| Formula | Symmetry | System | Method | Remark | Result |
|---|---|---|---|---|---|
| La3Te2S | I4/mmm | - | GGA-PBE | - | density of states within about 0.4 eV of the Fermi energy 0.616 states/eV per atom; highest phonon frequency at q = 0 for the cell used in the calculation 293.9 cm^-1 |
| Zn4Be2S3Se3 | Cm | - | HSE06@PBE | - | calculated band-gap energy 3.3 eV |
| ordered SnS1.75Se0.25 | Cm | substitutional arsenic on the sulfur site (site 3 of 7), 7.14% As | optB88-vdW | - | calculated widest DOS gap near the Fermi level EF 0.426 eV; calculated gap between the highest occupied and lowest unoccupied levels 0.000 eV |
| Sn2Au2CuAg | Cmcm | - | LAK | - | density of states within about 0.4 eV of the Fermi energy 0.309 states/eV per atom |
| Ni2Pt2SiGe3 | Pm | - | GGA-PBEsol | - | density of states within about 0.4 eV of the Fermi energy 0.329 states/eV per atom |
| TaTiSi4 | Amm2 | (010) surface, 7.1 Å film | r²SCAN+SOC | - | density of states within about 0.2 eV of the Fermi energy 0.392 states/eV per atom |
| Ni2SiO4 | Fd-3m | Ga substituting for Si, 1 in 4 | GGA-PBEsol | - | energy of substitution 2.8 eV |
| Ta2HfO6 | P-3m1 | (10-10) surface, 9.4 Å film | RPBE | - | E_vac − EF 3.7 eV |
| ordered PtGe0.5Si0.5 | Pmc2_1 | (010) surface, 12.0 Å film | GGA-PBEsol | - | surface energy per unit area 2.0 J/m2 |
| ordered Ga0.2Al0.8 | - | slab model of the (001) surface, about 12 Å thick ({311} on the underlying cubic axes), with Zn for the outermost Al | GGA-PBEsol | - | nearest-neighbor distance averaged over all atoms 2.690 angstrom; height difference Δz between the highest and lowest atoms 10.38 angstrom; separation between a replacement atom and the closest atom in the rest of the thin film 2.641 angstrom |
| Al12NbTaTi2 | Pmmm | - | r2SCAN meta-GGA | - | density of states within about 0.4 eV of the Fermi energy 0.289 states/eV per atom |
| PbSnGe2Se4 | Pm | - | DFT-LDA | doubtful | conduction-band effective mass 0.20 m0 |